DFT results

calcium nickel phosphide CaNi$_2$P$_2$ (I4/mmm) by r2SCAN+rVV10 → mass density 5.22 g cm⁻³, energy above the convex hull of competing phases -47 meV/atom, cohesive energy (E$_{coh}$) 4.77 eV atom⁻¹, DOS(E$_F$) 0.40 per eV per atom
ScSF (Pmmn) by optB86b-vdW → mass density 2.87 g cm⁻³, energy above the convex hull of competing phases 95 meV/atom
Mg3MoO6 (R-3) by DFT-r2SCAN → mass density 4.07 g cm⁻³, energy above the convex hull of competing phases 61 meV/atom, cohesive energy (E$_{coh}$) 5.40 eV atom⁻¹
AuAlO2 (R-3m) by DFT-r2SCAN → mass density 9.56 g cm⁻³, energy above the convex hull of competing phases 12 meV/atom, cohesive energy (E$_{coh}$) 5.24 eV atom⁻¹
bismuth indium tungsten selenide Bi$_{11}$In$_{20}$WSe$_{48}$ (P1) by r2SCAN+rVV10 → mass density 6.28 g cm⁻³, energy above the convex hull of competing phases 111 meV/atom, cohesive energy (E$_{coh}$) 3.22 eV atom⁻¹, DOS(E$_F$) 0.00 per eV per atom
CoCd15Sn16As24P8 (P1) by r2SCAN+rVV10 → mass density 5.48 g cm⁻³, energy above the convex hull of competing phases 31 meV/atom, cohesive energy (E$_{coh}$) 3.01 eV atom⁻¹, DOS(E$_F$) 0.00 per eV per atom
silver cadmium gallium telluride AgCdGaTe$_3$ (Cc) by r2SCAN+rVV10 → mass density 5.89 g cm⁻³, energy above the convex hull of competing phases 15 meV/atom, cohesive energy (E$_{coh}$) 2.86 eV atom⁻¹
WC-type ZrSe by DFT-r2SCAN → mass density 7.02 g cm⁻³, energy above the convex hull of competing phases -141 meV/atom, cohesive energy (E$_{coh}$) 5.66 eV atom⁻¹, DOS(E$_F$) 0.08 per eV per atom
strontium tungsten molybdenum oxide Sr$_{24}$W$_7$MoO$_{48}$ (P$\bar{1}$) by r2SCANh → mass density 6.22 g cm⁻³, energy above the convex hull of competing phases 0 meV/atom
Ca$_3$Si$_2$P$_4$ (P2$_1$/c) by DFT-r2SCAN → mass density 2.53 g cm⁻³, energy above the convex hull of competing phases -67 meV/atom, cohesive energy (E$_{coh}$) 4.28 eV atom⁻¹
sodium mercury fluoride Na$_2$HgF$_4$ (I4$_1$/amd) by r2SCAN+rVV10 → mass density 5.82 g cm⁻³, energy above the convex hull of competing phases 16 meV/atom, cohesive energy (E$_{coh}$) 3.34 eV atom⁻¹
intermetallic YPdAu (Cmcm) by DFT-r2SCAN → mass density 10.75 g cm⁻³, energy above the convex hull of competing phases 56 meV/atom, cohesive energy (E$_{coh}$) 4.74 eV atom⁻¹, DOS(E$_F$) 0.50 per eV per atom
Hf3TaN2 (Cmcm) by DFT-r2SCAN → mass density 13.93 g cm⁻³, energy above the convex hull of competing phases 106 meV/atom, cohesive energy (E$_{coh}$) 7.38 eV atom⁻¹, DOS(E$_F$) 0.34 per eV per atom
calcium scandium gallium oxide Ca$_2$ScGaO$_5$ (Ima2) by DFT-r2SCAN → mass density 3.91 g cm⁻³, energy above the convex hull of competing phases 25 meV/atom, cohesive energy (E$_{coh}$) 5.89 eV atom⁻¹
Ga$_7$WSi$_8$O$_{28}$ (P1) by DFT-r2SCAN → mass density 4.62 g cm⁻³, energy above the convex hull of competing phases 94 meV/atom, cohesive energy (E$_{coh}$) 5.78 eV atom⁻¹
Ti3HSiO (Cmcm) by DFT-r2SCAN → mass density 4.70 g cm⁻³, cohesive energy (E$_{coh}$) 5.37 eV atom⁻¹, DOS(E$_F$) 0.514 per eV per atom
intermetallic RbInBi (P4/nmm) by r2SCAN+rVV10 → mass density 5.74 g cm⁻³, energy above the convex hull of competing phases 45 meV/atom, cohesive energy (E$_{coh}$) 2.39 eV atom⁻¹, DOS(E$_F$) 0.29 per eV per atom
sodium titanium phosphide Na$_2$TiP$_2$ (Ibam) by optB86b-vdW → mass density 2.20 g cm⁻³, energy above the convex hull of competing phases 136 meV/atom
AuTa2S4 (Imm2) by DFT-r2SCAN → mass density 7.65 g cm⁻³, energy above the convex hull of competing phases 21 meV/atom, cohesive energy (E$_{coh}$) 5.46 eV atom⁻¹, DOS(E$_F$) 0.46 per eV per atom
platinum digermanide (PtGe$_2$) (Fm$\bar{3}$m) by DFT-r2SCAN → mass density 10.38 g cm⁻³, energy above the convex hull of competing phases 67 meV/atom, cohesive energy (E$_{coh}$) 4.75 eV atom⁻¹, DOS(E$_F$) 0.37 per eV per atom
calcium zirconium titanium carbide CaZr$_{27}$Ti$_{26}$C$_{54}$ (P$\bar{1}$) by DFT-r2SCAN → mass density 5.77 g cm⁻³, energy above the convex hull of competing phases 96 meV/atom, cohesive energy (E$_{coh}$) 7.26 eV atom⁻¹, DOS(E$_F$) 0.14 per eV per atom
Ti3Re2Cu (P4/mmm) by DFT-r2SCAN → mass density 10.77 g cm⁻³, energy above the convex hull of competing phases 25 meV/atom, DOS(E$_F$) 0.86 per eV per atom
ThAuAl2 (Cmcm) by DFT-r2SCAN → mass density 9.64 g cm⁻³, energy above the convex hull of competing phases 141 meV/atom, cohesive energy (E$_{coh}$) 4.70 eV atom⁻¹, DOS(E$_F$) 0.65 per eV per atom
holmium telluride Ho$_2$Te$_5$ (Cmcm) by r2SCAN+D4 → mass density 7.85 g cm⁻³, energy above the convex hull of competing phases 21 meV/atom, DOS(E$_F$) 0.16 per eV per atom